First-principles data

* YSc2N3 in P-3m1, (10-10) surface, 5.6 Å film: DFT-LDA electronic density of states near the Fermi level (within about 0.2 eV) 0.434 states/eV per atom
* tetragonal Ta₂Si (ditantalum silicide) in I4/mcm, no. 140, Ta-site Nb (Nb_Ta), 1 in every 16 substituted: GGA-PBE substitution energy -0.1 eV
* hexagonal Ge₃C in P6₃mc, no. 186, (10-10) surface plane, film 6.2 angstroms in thickness: MACE-MPA-0 (machine-learned potential) surface energy per unit area 0.6 J/m^2
* monoclinic Ti₃WSi₈ in C2, no. 5, neutral O interstitial (Oᵢ), periodic cell with 36 atoms: r2SCAN+D3(BJ) electronic density of states near the Fermi level (within about 0.4 eV) 0.346 states/eV per atom
* cubic Mo (molybdenum) in Im-3m, no. 229, (1 1 1) surface plane, film 8.1 angstroms in thickness: GGA-PBEsol mean nearest-neighbour distance 2.561 Å, vertical distance between the film's topmost and bottommost nuclei 6.704 Å, min. internuclear distance 2.448 Å
* Cs3TlPb4Br12 in Pm: GGA-PBE mean Cs–neighbor distance (9 nearest neighbors) 3.842 Å, mean Tl–neighbor distance (9 nearest neighbors) 3.711 Å
* cubic ordered ZnTe₀.₇₅Se₀.₂₅ in P-43m, no. 215: GGA-PBEsol compression modulus 53 GPa
* HfSnS2Se2 in P2/m, sheet, 1 layer: SevenNet-0+D3(BJ) (machine-learned potential) energy of cleavage 0.3 J/m^2